First-principles data

Formula & Space group & Theory & Volume per atom [Å³ per atom] \\
\hline
tetragonal CaY2Au3 & P4/mmm & PET-MAD-S 1.6 (machine-learned potential) & 24 \\